DFT results

At the PBEsol level, a (1 1 1)-oriented Nb$_{12}$AlGe$_2$Sb surface [Fm$\bar{3}$] shows a workfunction of 3.86 eV.